crystal  space group  system  functional  remark  result
C6H8As2  P21/c  -  HLE17  -  harmonic mean of the directional hole effective masses 0.516 m_e
tetragonal LiZnBN₂  I4̄m2, #119  -  r²SCAN+rVV10  -  harmonic mean of the directional hole effective masses 0.862 m_e
orthorhombic GaAlSe₃  Cmc2₁, #36  +1.2% equibiaxial strain in (010)  r²SCAN+D3(BJ)  -  harmonic mean of the directional hole effective masses 0.566 m_e; ΔE vs. the undeformed cell 2.987 meV/atom; average in-plane stress (σxx + σyy)/2 (tensile > 0) 1.799 GPa
triclinic C₁₄H₁₂N₂S₄  P1̄, #2  -  DFT-LDA  -  harmonic mean of the directional hole effective masses 4.335 m_e
orthorhombic C₆H₆O₇  P2₁2₁2₁, #19  under 2 GPa  r²SCAN+rVV10  -  harmonic mean of the directional hole effective masses 7.832 m_e
trigonal CaK₂Se₂  P3̄m1, #164  +1.6% equibiaxial strain in (101̄0)  DFT (PBEsol)  doubtful  harmonic mean of the directional hole effective masses 2.317 m_e
K2Se5  C2/m  -  MGGAC  -  harmonic mean of the directional hole effective masses 0.569 m_e
cubic AgBSi₄N₄  P4̄3m, #215  -  DFT (PBEsol)  -  harmonic mean of the directional hole effective masses 1.081 m_e